DFT results

NaLi7F8 (space group #225) | SevenNet-0+D3(BJ) (machine-learned potential) | cell volume per atom 8.6 Å3/atom
zinc blende CuBr | PBE | cell length a 5.724 angstrom | theoretical density 5.081 g/cc | average distance from each atom to its closest neighbor 2.478 angstrom | minimum nearest-neighbour distance 2.478 angstrom [expt.: a = 5.691 Å (sphalerite, 298 K), density = 5.05 g/cm³]